Simulation summary

compound; theory; remark; energy change on exchange with a surface atom [eV]
single adatom of Cu on W(110) with one quarter of its top-layer sites taken by Ag; r2SCAN+rVV10; the added element's arrangement is assumed; -0.526
single adatom of W on Mo(110) with one quarter of its top-layer sites taken by Si; r2SCAN+rVV10; the added element's arrangement is assumed; -1.588
a single Co adatom on Co(0001) with Sn in a quarter of its top layer; RPBE; the added element's arrangement is assumed; -1.053
single adatom of Mo on Ta(110) with one quarter of its top-layer sites taken by Ir; r2SCAN+rVV10; the added element's arrangement is assumed; -0.005
a single Ti adatom on Cu(110); r2SCAN+rVV10; the adatom is metastable, as it's lower once it enters or rearranges the surface; -0.234
a single Ir adatom on Ir(111) with Bi in a quarter of its top layer; r2SCAN+rVV10; "the adatom is metastable, as it's lower once it enters or rearranges the surface; the added element's arrangement is assumed"; -2.922
single adatom of Mo on Ru(0001) with one quarter of its top-layer sites taken by Ag; PBEsol; the added element's arrangement is assumed; -1.412
Mo monomer on a monolayer of Cu strained pseudomorphically to Rh(111); PBEsol; "the adatom is metastable, as it's lower once it enters or rearranges the surface; it's partly embedded in the top layer; the added element's arrangement is assumed"; -1.478
single Al adatom on Al(111) with 25% of the surface-layer atoms replaced by Zn; r2SCAN+rVV10; the added element's arrangement is assumed; -0.139